{"compound": "ZrWTe8", "space_group": "P422, No. 89", "method": "PET-OMat-S (machine-learned potential)", "E_form [eV/atom]": -0.28}